{"formula": "amorphous In-Zn oxide (In:Zn = 1:3)", "case": "Zn atom (bonded to 4 O; 3.99 Å from the defect) (the lower in coupling of 2 such) at an O vacancy with one H 3.9 Å away (charge -1; as H on metal; the missing O was bonded to 1 In and 3 Zn; the metals nearest to the vacant site are Zn at 1.5 Å, Zn at 1.7 Å, Zn at 1.8 Å, Zn at 2.6 Å and Zn at 2.9 Å)", "xc": "r²SCAN", "remark": "such values missed their lab check; a learned potential made the glass; metals trap two of the electrons, and in HSE06 such forms are almost never as stable as charge +1", "C_Q(⁶⁷Zn) [MHz]": -20.6, "asymmetry η_Q of the quadrupole coupling tensor": 0.87}
{"formula": "w-AlN", "case": "point defect Ir_Al, charge -1, spin 3/2, about C3v symmetry, nucleus: Al with 4 N at 1.89 Å, 5.12 Å from the atom with the most spin", "xc": "r2SCAN on HSE06 geometries", "remark": "the isotropic part lacks core polarization", "²⁷Al Fermi contact coupling A_iso [MHz]": 3.34, "axial part b of the aluminum-27 hyperfine interaction (A∥ = A_iso + 2b) [MHz]": 0.38}
{"formula": "the product complex of the gas-phase protolysis Rh(CH2CHCH2)3 + HBr → Rh(CH2CHCH2)2Br + CH3CHCH2", "case": "singlet", "xc": "r2SCAN-D4//ωB97X-D3(BJ)", "remark": "not checked against measurements", "298 K enthalpy referenced to the isolated reactants [kJ/mol]": -120.1}
{"formula": "GaN(0001) at θ(Cl) = 0.75 ML with respect to top-layer Ga", "case": "reaction Ga* + Cl* + iPrOH(g) → Ga(OiPr)* + HCl(g) at a top Ga atom (originally bonded to 3 N and 2 Cl), 1.05 nm² cell", "xc": "ωB97M-V//r2SCAN+rVV10", "remark": "not checked against measurements; the polar slab has an unscreened field", "reaction energy of ligand uptake [eV]": 0.34}
{"formula": "InGaZnO₄ (amorphous, low density, 5.53 g/cm³)", "case": "In atom (bonded to 5 O and 1 H; to 5 O without the defect; 2.11 Å from the defect) at an O vacancy holding two H (charge 0; as two H on metals; the missing O was bonded to 3 In and 1 Ga; nearest metals Ga at 1.9 Å, In at 2.3 Å, In at 2.4 Å, In at 2.8 Å and Zn at 3.3 Å)", "xc": "LAK on r2SCAN geometries", "remark": "such values missed their lab check, which had only other elements; a learned potential made the glass; includes a lasting rearrangement of the glass", "¹¹⁵In NQCC (C_Q) [MHz]": 271}
{"formula": "reaction Ru(CH2CHCHCH2)(PhEt)* → Ru(CH2CHCHCH2)* + PhEt* on Ru(0001) precovered with 7.5 H per nm²", "case": "1.59 nm² cell, PhEt: ethylbenzene", "xc": "rev-vdW-DF2", "breaking Ru-C bond distance at the TS [angstrom]": 2.95, "imaginary frequency of the transition state (magnitude, rigid slab) [cm-1]": 64}
{"formula": "Ru at the Rh(111)/TaN(0001) coincidence interface with Ta-terminated WC-type TaN", "case": "one solute atom per 1.00 nm², matched at 16:13 surface cells, rotated by 13.9°, TaN strained by 1.5% and 1.5%", "xc": "RPBE", "remark": "the same calculation in r2SCAN missed its lab check; an idealized interface, with no sites tried inside the TaN; the conductor would break within itself first", "Rice-Wang change in cleavage work per impurity atom (negative when embrittling), impurity left on the TaN side of the cleaved interface [eV]": -0.70}
{"formula": "gaseous GePhCl3", "case": "name: trichloro(phenyl)germane", "xc": "binary-encounter-Bethe (BEB) theory on G0W0 levels//ωB97X-D3(BJ)", "remark": "not checked against measurements", "k_ion (Maxwellian electrons, k_BT = 2 eV) [m³/s]": 5.8e-16, "k_ion (Maxwellian electrons, k_BT = 3 eV) [m³/s]": 5.1e-15, "k_ion (Maxwellian electrons, k_BT = 5 eV) [m³/s]": 3.5e-14, "k_ion (Maxwellian electrons, k_BT = 10 eV) [m³/s]": 1.9e-13}
{"formula": "bare m-ZrO₂(001) surface", "case": "ordered monolayer of the carboxylic acid C13H26O2 (R-COOH → RCOO* + H*, R = dodecyl, H* on a surface anion), 2.48 molecules per nm², 2 per cell", "xc": "rev-vdW-DF2", "remark": "this kind of calculation missed its lab check; includes a rearrangement of the surface", "monolayer thickness (top atom of the uncoated surface to top atom of the molecules, excluding H) [angstrom]": 8.4}
{"formula": "otherwise clean AlSb(110)", "case": "reaction C2H5* → H* + C2H4(g) (β-hydride elimination; the group's β H atom goes to a surface Sb atom that is bonded to its site) at two bonded surface atoms (Al-C2H5 and bare Sb), 1.61 nm² cell", "xc": "transition-state theory on r2SCAN+rVV10", "remark": "not checked against measurements; the products lie above the transition state", "decadic logarithm of the kinetic constant for passing over the barrier, k in s⁻¹, at 400 °C": 0.6, "decadic logarithm of the kinetic constant for passing over the barrier, k in s⁻¹, at 550 °C": 2.9, "decadic logarithm of the kinetic constant for passing over the barrier, k in s⁻¹, at 700 °C": 4.4}
{"formula": "clean β-Ga₂O₃(010) slab", "case": "surface Ga atom (bonded to 3 O, and to O of the adsorbate; 0.1 Å above the adsorbate-free surface's top heavy atom) beside intact adsorbed hexafluoroacetylacetone (enol), coverage 0.73 per nm²", "xc": "r2SCAN on r2SCAN+rVV10 geometries", "remark": "the surface is metastable, as it has a lower form; at best metastable, as a reacted form is lower; a bond of the surface opens", "Ga Bader charge (ground state) [e]": 1.88, "Bader charge on core-ionised Ga, counting the hole's positive charge [e]": 2.26}
{"formula": "zinc-blende InP", "sg": "F-43m", "case": "Ta on In's site, net spin 0 μB at charge +2 and 1 μB at charge +1", "xc": "r²SCAN", "remark": "this method missed its lab check", "(+2/+1) double donor level above the valence band [eV]": 0.40, "(+2/+1) double donor level below the conduction band [eV]": 0.63}